Crystal, System, Method, Remark, Binding energy Eb of the titanium 2p3/2 level with respect to the Fermi energy after calibration to one experimental line [eV]
pristine C54 TiSi₂(001), "surface Ti atom (bonded to 8 Si, and to Br of the adsorbate; level with the adsorbate-free surface's top heavy atom) beside intact adsorbed HBr, θ = 0.64 nm⁻²", RPBE ΔSCF on r2SCAN+rVV10 geometries, "its lab check passed, but had no case like this; the thin slab distorts; the surface is metastable, as it has a lower form; its calibration, in a metal, may not carry over; at best metastable, as a reacted form is lower", 453.86
clean (100) surface of TiN, "surface Ti atom (bonded to 5 N, and to Cl of the adsorbate; level with the adsorbate-free surface's top heavy atom) beside the adsorbed product of the step SiMe3Cl → SiMe3* + Cl*, θ = 0.86 nm⁻²", RPBE ΔSCF on r2SCAN+rVV10 geometries, "its lab check passed, but had no case like this; its calibration, in a metal, may not carry over; the product may have lower forms", 455.11